DFT results

TiMoAl6 in P4/mmm, +2% uniaxial strain along [001] | DFT (r2SCAN) (remark: doubtful: it includes the strain energy of another functional's geometry) | strain energy per atom 8.000 meV atom⁻¹
Ti6CN5 in C2/m, +2.25% biaxial strain in the (100) plane | PET-OMat-S (machine-learned potential) | strain energy per atom 15.60 meV atom⁻¹ | mean in-plane stress σ∥ (positive = tensile) 11.24 GPa
AuCuSn8 in C222, -1.6% uniaxial strain along [010] | SevenNet-0 (machine-learned potential) | strain energy per atom 0.561 meV atom⁻¹ | uniaxial stress (+ tensile, − compressive) -0.419 GPa
TiSTe, two-dimensional structure, +2% uniaxial strain along a shortest lattice vector | r2SCAN+SOC | strain energy per atom 2.700 meV atom⁻¹ | uniaxial membrane stress (negative in compression) 1.183 N/m
chalcopyrite MgSiN2 in I-42d, +2.25% biaxial strain in the (001) plane | DFT (PBE) | strain energy per atom 5.391 meV atom⁻¹ | mean in-plane stress σ∥ (positive = tensile) 3.548 GPa
ZrCo6Ge3Si3 in P-6m2, +2% biaxial strain in the (0001) plane | SevenNet-l3i5 (machine-learned potential) | strain energy per atom 10.18 meV atom⁻¹ | mean in-plane stress σ∥ (positive = tensile) 6.195 GPa
In5GaSe6, two-dimensional structure, -1.5% biaxial strain in its plane | DFT (r2SCAN) | strain energy per atom 4.019 meV atom⁻¹ | average in-plane stress (tensile positive) -1.250 N/m
In2Ga2AsSb3 in Cm, +1.5% biaxial strain in the (001) plane, other dimensions held | DFT (PBEsol) | strain energy per atom 4.661 meV atom⁻¹ | mean in-plane stress σ∥ (positive = tensile) 1.610 GPa
Cd2Zn3S3Se2 in R3m, +0.8% biaxial strain in the (0001) plane | Stillinger-Weber (force field) | strain energy per atom 1.276 meV atom⁻¹ | mean in-plane stress σ∥ (positive = tensile) 1.104 GPa
KSbO2S in P4mm, +2.25% shear strain between [001] and [110] | DFT (PBE) | strain energy per atom 0.750 meV atom⁻¹ | shear stress component 0.540 GPa
InSn5 in F222, +2% biaxial strain in the (001) plane, other dimensions held | PET-OMat-S (machine-learned potential) | strain energy per atom 6.617 meV atom⁻¹ | mean in-plane stress σ∥ (positive = tensile) 1.825 GPa
Ga5PAs4 in R3m, +1% biaxial strain in the (0001) plane | CHGNet 0.3.0 (machine-learned potential) | strain energy per atom 1.106 meV atom⁻¹ | mean in-plane stress σ∥ (positive = tensile) 0.657 GPa